Compound  Symmetry  Case  Method  Remark  Result
Hf(NH3)I adsorbed on HfN(100) exposing both Hf and N atoms  -  -  optB88-vdW//rev-vdW-DF2  the same calculation in rev-vdW-DF2 missed its lab check  formation energy relative to Hf(s), HI(g), NH3(g) and H2(g) -2.19 eV
amorphous indium gallium zinc oxide with an atomic ratio of In:Ga:Zn = 1:3:6  -  O atom (bonded to 2 In and 1 Zn; to 3 In and 1 Zn without the defect; 2.87 Å from the defect) at an O vacancy (charge +2; the missing O was bonded to 1 In and 3 Zn; nearest metals Zn at 2.0 Å, Zn at 2.0 Å, In at 2.4 Å, Zn at 2.5 Å and Zn at 2.9 Å)  HSE06 on r²SCAN geometries  such values missed their lab check; a learned potential made the glass  ¹⁷O C_Q 5.10 MHz
Si(100)-(2×1), with one H on each dimer atom  -  band of the O-C stretch of CH3 bonded to O (mixed with the Si-O stretch of O bonded to C and Si; 2 modes per cell) at the reacting site after the step Si-H* + SiPh(OMe)3 → Si-SiPh(OMe)2* + MeOH, 1.2 nm² cell  rev-vdW-DF2  the product may have lower forms  average length of the bonds undergoing the stretching vibration 1.429 Å
amorphous In-Ga-Zn oxide (In:Ga:Zn = 1:2:1)  -  In atom (neighbours O at 2.08, 2.16, 2.21, 2.25 and 2.33 Å; nearest metal Zn at 2.99 Å; 2.83 Å from the defect) at interstitial H (charge +1; as a hydroxyl; nearest metals Ga at 2.5 Å, Zn at 2.5 Å, Zn at 2.6 Å, In at 2.8 Å and Ga at 3.0 Å)  r2SCAN meta-GGA  such values missed their lab check, which had only other elements; a learned potential made the glass  C_Q(¹¹⁵In) -231 MHz; electric-field-gradient (EFG) asymmetry η 0.19
polar orthorhombic (Pca21) Hf0.5Zr0.5O2 with Ba on 6.25% of the cation sites and Nb on 12.5% of the cation sites  -  stress-free, single Hf13Zr13Nb4Ba2O64 special quasirandom structure, collective polarization reversal through the nonpolar tetragonal intermediate  DFT-LDA  not checked against measurements  ferroelectric switching barrier 38.1 meV per formula unit; relative energy of the reversed state (initial state = 0, dopants not redistributed) -18.3 meV per formula unit; spontaneous polarization Ps (half the switched charge along c) 56.9 μC/cm²
the aqueous cleavage of the Si-O bond of Si(OH)F2-OSiH3 (a cluster model of SiO2) by two HF  -  3 further explicit waters, etchant at 1 mol/L, its parts already together, associative path  DLPNO-CCSD(T)/CBS//B3LYP-D4 plus ωB97M-V/SMD solvation  this method missed its lab check  relative Gibbs energy of the pre-reactive complex (25 °C, separated reactants as zero) 28.6 kJ/mol
α-aluminum(III) oxide  #167  Ag replacing Al, charge -1, spin 1/2, about C1 symmetry, nucleus: O with 3 Al at 1.77 to 1.89 Å and 1 Ag at 2.10 Å, 2.1 Å from the atom with the most spin  r²SCAN on HSE06 geometries  in a test radical the isotropic part was over 25% off the all-electron value  ¹⁷O Fermi contact term -8.24 MHz; anisotropic part b of the ¹⁷O hyperfine interaction (A∥ = a_iso + 2b) -5.98 MHz
HfO2 on (0001) GaN  -  N atom (bonded to 4 Ga at 1.88 to 2.04 Å; 1.9 Å from the defect's centre; 1.5 Å into the GaN from the interface at the Ga face (0001) of GaN) at a Ga dangling bond (backed by three N) (charge +1; 1.2 Å into the GaN from the interface at the Ga face (0001) of GaN) in a stack  HSE06 hybrid DFT  one small model of the interface  ground-state N partial charge from intrinsic atomic orbitals -0.86 e
monoclinic P21/c Hf0.25Zr0.75O2 with 6.25% cation-site Gd doping and 1.56% of O sites vacant for charge compensation  -  no applied stress, one SQS realization with cell contents Zr23Hf7Gd2O63  HSE06 on r²SCAN+rVV10 geometries  not checked against measurements; 4f levels left out  theoretical band gap (counting any defect levels) 5.25 eV
SiH3Cl* → SiH2Cl* + H* on Si-terminated TaSi2(10-12) with 11.8 Si/nm² preadsorbed  -  lateral cell area: 1.53 nm²  RPBE//rev-vdW-DF2  the reactant is unbound in this method, so this means little  activation energy (Ea) relative to the adsorbed reactant state 0.54 eV
gaseous TiCl3(OtBu)  -  name: (tert-butoxo)trichlorotitanium  G0W0@ωB97X-D3(BJ)//ωB97X-D3(BJ)  not checked against measurements  negative of the energy of occupied level 1 relative to vacuum, counted from the highest, degenerate levels grouped 11.2 eV; negative of the energy of occupied level 2 relative to vacuum, counted from the highest, degenerate levels grouped 11.3 eV; negative of the energy of occupied level 3 relative to vacuum, counted from the highest, degenerate levels grouped 12.1 eV; negative of the energy of occupied level 4 relative to vacuum, counted from the highest, degenerate levels grouped 12.2 eV; negative of the energy of occupied level 5 relative to vacuum, counted from the highest, degenerate levels grouped 12.5 eV; negative of the energy of occupied level 6 relative to vacuum, counted from the highest, degenerate levels grouped 12.9 eV
F diffusion away from the bulk at the Al-terminated Al3Ti(110) surface  -  1.4 × 10¹⁴ F atoms/cm², migration from the most favorable site 2.15–5 Å deep to the most favorable one no deeper than 2.15 Å  rev-vdW-DF2  not checked against measurements  overall energy barrier without zero-point correction 0.02 eV; change in the energy barrier on including zero-point energy -0.02 eV; prefactor of the rate constant at 300 °C 4.9e+12 s⁻¹